a single Mo adatom on Mo(110) with Sb in a quarter of its top layer
functional: PBEsol
remark: not checked against measurements; the added element's arrangement is assumed
barrier for exchange with a surface atom: 0.445 eV